PET-MAD-S 1.6 (machine-learned potential) run on Cu6 Ta1 Ti2 in P6/mmm, #191 finished: bulk modulus B0 = 138 GPa
GGA-PBEsol run on BeCd3Se4 in P-43m finished: bulk modulus B0 = 58 GPa
r²SCAN run on Ba4 I4 Te1 in C2/m, #12 finished: bulk modulus B0 = 15 GPa
GGA-PBEsol run on F6 In2 Zr1 in C2/m, #12 (remark: doubtful: it relaxed to a cell whose proportions differ from the given one's by over 8%) finished: bulk modulus B0 = 14 GPa
GGA-PBEsol run on K8 Na3 Tl13 in R-3m, #166 finished: bulk modulus B0 = 16 GPa
MACE-MPA-0 (machine-learned potential) run on Cu4 Ge1 S6 Si1 in P1, #1 finished: bulk modulus B0 = 72 GPa
r²SCAN run on NbCrTe5 in P21/m finished: bulk modulus B0 = 22 GPa
MACE-MPA-0+D3(BJ) (machine-learned potential) run on LaAlTa2O8 in Cm finished: bulk modulus B0 = 102 GPa
PET-OMat-S (machine-learned potential) run on Al1 Fe6 Si5 in Immm, #71 finished: bulk modulus B0 = 231 GPa
GGA-PBEsol run on B2 La1 in P6/mmm, #191 finished: bulk modulus B0 = 132 GPa
PET-MAD-S 1.6 (machine-learned potential) run on Hf2 Ir1 Si2 in Immm, #71 finished: bulk modulus B0 = 157 GPa
MACE-MPA-0 (machine-learned potential) run on Ca1 H1 Sb1 Zn1 in R3m, #160 finished: bulk modulus B0 = 43 GPa
MACE-MPA-0 (machine-learned potential) run on BeHgS2 in R3m finished: bulk modulus B0 = 62 GPa
MACE-MPA-0+D3(BJ) (machine-learned potential) run on Rh4 Sc1 Te4 Y3 in P-43m, #215 finished: bulk modulus B0 = 126 GPa
rVV10 run on Hf3 S2 Se1 Te3 in R3, #146 finished: bulk modulus B0 = 32 GPa
SevenNet-0 (machine-learned potential) run on Ga1 Sb3 Sn1 Zn1 in Imm2, #44 finished: bulk modulus B0 = 41 GPa
MACE-MPA-0+D3(BJ) (machine-learned potential) run on Hf1 Pt1 S6 Sn1 in Cm, #8 finished: bulk modulus B0 = 47 GPa
PET-OMat-S (machine-learned potential) run on Ga3 Rh4 Sc1 in R-3m, #166 finished: bulk modulus B0 = 168 GPa
PET-MAD-S 1.6 (machine-learned potential) run on Al4 As2 In1 P3 in Imm2, #44 finished: bulk modulus B0 = 71 GPa
GGA-PBEsol run on Rb3 S2 Se2 Ta1 in Fmm2, #42 finished: bulk modulus B0 = 17 GPa
EAM (force field) run on Au4 Fe1 Pt1 in C2/m, #12 finished: bulk modulus B0 = 179 GPa
HSE run on Ag1 Au1 Ge2 La1 in I-4m2, #119 finished: bulk modulus B0 = 93 GPa
GGA-PBEsol run on Bi2 Rh3 Se2 in C2/m, #12 finished: bulk modulus B0 = 75 GPa
PET-MAD-S 1.6 (machine-learned potential) run on B1 N4 Zr5 in I4/m, #87 finished: bulk modulus B0 = 221 GPa